Simulation summary

## combined attack of HF and H3O⁺ on a Ge(SiH3)3-SiH3 cluster representing SiGe with Ge–Si bond rupture in aqueous medium, 1 M pre-complexed etchant, +3 explicit H2O, direct reaction, no adduct formed
ωB97M-V/SMD//B3LYP-D4 results
remark: this method missed its lab check
electronic energy of the reactant complex relative to the separated reactants: -20.5 kJ/mol
electronic energy of the transition state relative to the separated reactants (Ge-F forms, Ge-Si breaks and 3 H transfers): 148.0 kJ/mol
electronic energy of the product complex relative to the separated reactants: -18.4 kJ/mol

## bare monoclinic HfO2(-111), one impact of a neutral 50 eV Ar atom, incident at 55° from the normal, on a line that passes 1.49 Å from O 0.6 Å below the top and 0.70 Å from Hf 0.9 Å below the top, slab at 0 K, depths below the host's highest atom, negative above it
r²SCAN molecular dynamics results
remark: one trajectory, not a mean
kinetic energy of the slab (at 105.8 fs): 12.21 eV
kinetic energy of the slab (at 147.7 fs): 12.33 eV
kinetic energy of the slab (at 314.3 fs): 10.08 eV

## α-cristobalite SiO2(101) with 4.9 F per nm², etch step (*O)SiF3 + HF(g) + NH3(g) → *OH + NH3(g) + SiF4(g) (HF breaking the last Si-O back bond, with NH3 as the proton's relay; once the site has reacted with 2 HF), 1.63 nm² cell
r²SCAN+rVV10 results
remark: this method missed its lab check on barriers; a barrierless path may exist; a higher saddle may lie on the way; the saddle covers only a later part of the step; the saddle covers only part of the step
reverse barrier (from the adsorbed products): 0.05 eV

## MIM capacitor with TiN(001) electrodes, amorphous HfO2 and amorphous SiO2 dielectrics and 1.7 added O per nm², Ti atom (bonded to 5 N at 2.07 to 2.12 Å and 1 O at 2.08 Å; bonded to the added O; 2.2 Å into the electrode from the electrode's outer plane against the amorphous HfO2) at O on N's site (in the electrode's outer plane against the amorphous HfO2) in a stack
r²SCAN ΔSCF results
remark: atoms' shifts narrowly missed their lab check; one small model of the interface; the stack has a lower, rebuilt form
core-level Ti 2p binding-energy shift (relative to the same atom without the defect): 0.09 eV

## TiSi2 (Strukturbericht C54), (113) twin boundary, Zn on Ti site, one solute per 0.72 nm² of boundary, lattice parameters ordered a < b < c
DFT (r2SCAN) results
remark: not checked against measurements
segregation energy from a substitutional site in bulk TiSi2 (negative if bound) (most stable site): -1.73 eV

## one Bi adatom at the triangular-microfaceted B step of the Pd(111) surface
RPBE results
remark: the same calculation in r2SCAN+rVV10 missed its lab check on metal adatoms; the slab's magnetism may be an artefact
adsorption energy at the step's foot, from the free atom (negative if bound): -4.145 eV

## amorphous In-Ga-Zn oxide (In:Ga:Zn = 2:3:1), In atom (bonded to 6 O; to 5 O without the defect; 2.93 Å from the defect) at interstitial H (charge -1; as a hydroxyl; nearest metals Ga at 2.4 Å, Ga at 2.5 Å, In at 2.6 Å, Ga at 2.7 Å and In at 2.9 Å)
LAK on r²SCAN geometries results
remark: such values missed their lab check, which had only other elements; a learned potential made the glass; it may ionize in a larger cell; metals trap two of the electrons, and in HSE06 such forms are almost never as stable as charge +1; the sign means little, as η is near 1
quadrupole coupling C_Q of ¹¹⁵In: 167 MHz

## monoclinic BiSbTe3 (P2/m), Ca_Sb, alloy with ordered site occupancies
r²SCAN+rVV10 with HSE06 band edges + a hydrogenic model with r²SCAN's band mass results
remark: an unsure finite-size correction; spin-orbit coupling matters here, and is left out; this method missed its lab check
transition level above valence band (0/-1): 0.00 eV
transition level below conduction band (0/-1): 0.60 eV

## 4H-silicon carbide, nearest-neighbor B_C–Ge_Si pair, lowest-energy configuration for each charge state
DFT (r2SCAN) results
remark: the spin is unsure; not checked against measurements
transition level above valence band (+1/0): 0.04 eV
pressure coefficient of the transition level's height above the valence band (+1/0): 1 meV/GPa
pressure coefficient of the transition level's depth below the conduction band (+1/0): 1 meV/GPa

## reaction HCl* → Cl* + H* on Ni-terminated δ-Ni2Si(100) (axes b < a < c) precovered with 5.7 Cl per nm², A = 1.05 nm²
RPBE//rev-vdW-DF2 results
remark: the clean surface's value is doubtful
energy of the transition state less that on the clean surface, both relative to the gas: 0.19 eV

## C2/m β-Ga2O3 as a free-standing (001) film of 3 cation layers, indexing cell: 12.2 × 3.0 × 5.8 Å, adsorbates: none
HSE06 on r²SCAN+rVV10 geometries results
remark: not checked against measurements; it may have no barrier to the lower form; only metastable
magnitude of the difference between its faces' vacuum levels: 0.43 eV

## As DB (neighbors: 2 Ga, 1 Al) near the Al2O3/GaAs(001) interface (As-terminated GaAs), 1.0 Å into the GaAs from interface 2, the lower As-terminated (001) face of GaAs against Al2O3, total charge 0, reaction: As-H + HF → As-F + H2
DFT (r2SCAN) results
remark: one path at one site in one model; an end point may not be fully relaxed; the path dips below its end; not checked against measurements
reaction energy (final less initial state): -0.07 eV